Calculated properties

a-GaZnO (Ga:Zn = 1:1), Ga atom (neighbours O at 1.83, 1.84, 1.86 and 1.91 Å; nearest metal Zn at 3.05 Å; 2.6 Å from the defect) at interstitial H (charge 0; as H on metal; nearest metals Zn at 1.8 Å, Ga at 2.6 Å, Ga at 2.7 Å, Ga at 2.8 Å and Ga at 2.9 Å) / LAK on r2SCAN geometries (remark: a learned potential made the glass; the isotropic part lacks core polarization; this form is never the stable one in HSE06) / isotropic hyperfine parameter for ⁶⁹Ga: -39.7 MHz / ⁶⁹Ga hyperfine tensor eigenvalue closest to zero: -38.1 MHz / intermediate-magnitude principal value of the ⁶⁹Ga hyperfine tensor: -39.8 MHz / ⁶⁹Ga hyperfine coupling Azz (largest-magnitude principal value): -41.3 MHz
amorphous InGaZnO₄ quenched at 3 K/ps, O atom (bonded to 1 In and 2 Ga; 2.92 Å from the defect) at an O vacancy holding two H (charge 0; as two H on metals; the missing O was bonded to 2 In and 1 Ga; nearest metals Ga at 1.9 Å, In at 2.0 Å, In at 2.5 Å, Zn at 3.1 Å and Ga at 3.4 Å) / r²SCAN (remark: not checked against measurements; a learned potential made the glass; with the core hole its sign may differ) / O 1s binding energy shift in the initial-state approximation, relative to the O mean in the pristine film: 0.16 eV / initial-state O 1s core-level binding energy shift relative to the same atom in the defect-free structure: 0.04 eV
a free-standing (112) film of 8 cation layers cut from tetragonal (P42/nmc) Hf0.5Zr0.5O2, indexed on a 3.6 × 3.6 × 5.2 Å cell, Hf and Zr in alternate planes, at -3% biaxial strain, bare / r2SCAN+rVV10 (remark: not checked against measurements; the film left that phase as it relaxed, and what it became depends on the search; the k-mesh can miss a band edge) / ionisation energy (mean of both faces): 6.14 eV / electron affinity referenced to the mean vacuum level of the two surfaces: 2.73 eV / computed electronic band gap (counting any surface states): 3.4 eV
the aqueous equilibrium [Cd(H2O)7]²⁺ + C3H3N2⁻ ⇌ [Cd(C3H3N2)(H2O)5]⁺ + 2 H2O, ligand, in any protonation state: pyrazole / DLPNO-CCSD(T)/CBS//B3LYP-D4 plus ωB97M-V/SMD solvation with no outer waters (remark: the same calculation in ωB97M-V/SMD missed its lab check; the method's mean absolute error on like measurements is 9.5 log units) / log K for binding at 25 °C: 13.5
short-circuited Pd(001)/KNbO₃(001)/Pd(001) capacitor with a tetragonal P4mm film, 16 cation planes thick, ending in NbO2 below and KO above, fcc Pd strained to fit the film, abrupt single-domain model, polarized toward the top interface, reached by spontaneous reversal from the opposite polarity, planes counted from the interface that the polarization points away from / r2SCAN+rVV10 (remark: not checked against measurements) / DOS at the Fermi level in cation layer 1: 0.079 per eV per cation / DOS at the Fermi level in cation layer 2: 0.0053 per eV per cation / DOS at the Fermi level in cation layer 3: 0.0062 per eV per cation / DOS at the Fermi level in cation layer 4: 0.00011 per eV per cation / DOS at the Fermi level in cation layer 5: 0.00038 per eV per cation / DOS at the Fermi level in cation layer 6: 3.9e-06 per eV per cation
EtI adsorbed on diamond(100)-(2×1), with one H on each dimer atom, coverage 0.99 per nm², intact / r2SCAN+rVV10 / q_ads (Bader, net): 0.01 e / VL shift upon adsorption: 0.07 eV
gaseous Fe(PF3)2, name: bis(trifluorophosphine)iron / PBE0-D3(BJ)//ωB97X-D3(BJ) (remark: not checked against measurements) / IP_vert: 7.44 eV / AIE: 6.17 eV / vertical electron affinity: 1.37 eV / EA_adiab: 1.64 eV / VDE (anion): 1.88 eV
2H-WS₂, K replacing W (K_{W}) / r2SCAN+rVV10 with HSE06 band edges (remark: not converged with the cell's size; a lower state may be missing) / no-phonon line energy for hole trapping by the defect in charge state -2: 0.83 eV / Franck-Condon shift dFC for capture of a hole by a center of charge -2: 0.04 eV / photoluminescence linewidth at room temperature for recombination of a valence-band hole with the defect in charge state -2: 0.11 eV